Calculated properties

LDA gives Ga2AlBi3 (space group Pmm2) (on the lattice of Ga2AlSb3) a D(E) averaged from about 0.4 eV below to about 0.4 eV above E<sub>F</sub> of 0.068 states/eV per atom.
r²SCAN gives orthorhombic ordered Hf<sub>0.5</sub>Ti<sub>1.5</sub>N (space group No. 74) a D(E) averaged from about 0.4 eV below to about 0.4 eV above E<sub>F</sub> of 0.457 states/eV per atom, a highest zone-center phonon frequency of the computed cell of 633.0 1/cm and an enthalpy of mixing ΔH<sub>mix</sub> from the P42/mnm end members Ti<sub>2</sub>N and Hf<sub>2</sub>N of 26.01 meV/atom.